First-principles data

With r2SCAN meta-GGA, we obtain for a Ga atom (bonded to 4 O; 3.39 Å from the defect) at an O vacancy (charge 0; the missing O was bonded to 1 Ga and 3 Zn; nearest metals Zn at 1.6 Å, Ga at 1.7 Å, Zn at 2.3 Å, Zn at 2.5 Å and In at 3.2 Å) in amorphous InGaZnO_x (In/Ga/Zn molar ratio 3/2/1) (remark: such values missed their lab check; a learned potential made the glass) a quadrupole coupling C_Q of ⁷¹Ga of 19.5 MHz and a field-gradient asymmetry η of 0.56.
Calculations on the band of the O-H stretch of hydrogen-bonded OH bonded to Si (one mode per cell) at the reacting site after the step Hf-O-H* + Ti(OMe)4 → Hf-O-Ti(OMe)3* + MeOH (earlier: HfCl4 binds at O-H and loses Cl as HCl, then H2O replaces the grafted group's Cl with OH, releasing HCl (three times)) on (101) surface of α-cristobalite SiO2 with 4.9 Q³ silanols/nm² (1.6 nm² per periodic cell) with DFT (PBEsol) (remark: the product may have lower forms) yield a mean length of the stretching bonds of 1.017 Å.
Calculations on the N_i–Sn_Hf pair in monoclinic hafnium(IV) oxide (P21/c, monoclinic) (charge 0, spin 1/2, about C1 symmetry, nucleus: O with 1 Sn at 2.02 Å and 2 Hf at 2.02 to 2.13 Å, 2.76 Å from the atom with the most spin) with HSE06 hybrid DFT yield a principal ¹⁷O hyperfine value (smallest in size) of -5.55 MHz, a principal ¹⁷O hyperfine value (middle in size) of -5.91 MHz, a principal ¹⁷O hyperfine value (largest in size) of -15.9 MHz and a core-polarization part of the isotropic ¹⁷O hyperfine coupling of 2.40 MHz.
With HSE06 hybrid DFT, we obtain for interstitial Ru in Al4Sb3As (P-43m) (an ordered alloy) (remark: a lower state may be missing; a charge may not be stable; this method missed its lab check) a highest stable charge of 2 e.